[r2SCAN with HSE06's shift] amorphous arsenic-antimony-selenium (9 at.% As, 31 at.% Sb and 60 at.% Se) (remark: a learned potential made the glass; this method failed a lab check: Tauc gap, between like materials): computed Tauc gap = 1.44 eV
[r2SCAN with HSE06's shift] amorphous arsenic-tellurium-selenium-sulfur (25 at.% As, 7 at.% Te, 44 at.% Se and 24 at.% S) (remark: a learned potential made the glass; this method failed a lab check: Tauc gap, between like materials): computed Tauc gap = 1.50 eV